Calculated properties

N on O's site next to N on O's site in β-Ga2O3 (space group C2/m) (charge -1, spin 1/2, on the O site with 3 Ga at a mean 1.87 Å and the O site with 3 Ga at a mean 1.87 Å, about C2h symmetry, nucleus: Ga with 1 N at 1.90 Å and 5 O at 1.97 to 2.15 Å, 1.9 Å from the atom with the most spin, mean of 2 alike) was studied in r2SCAN on HSE06 geometries (remark: this charge is never the stable one), where its ⁶⁹Ga quadrupolar coupling constant C_Q equals -34.6 MHz and its spin density integrated over the atom's Voronoi cell equals -0.002 electrons.

Within PBEsol on HSE06 geometries, a pair made of a gallium vacancy defect and a boron-for-gallium substitution in wurtzite GaN (space group P6₃mc) (charge 0, spin 3/2, about C1 symmetry, nucleus: Ga with 4 N at 1.92 to 2.00 Å, 2.0 Å from the atom with the most spin) is found to have a ⁶⁹Ga quadrupolar coupling constant C_Q of 12.2 MHz and a spin density integrated over the atom's Voronoi cell of -0.001 electrons.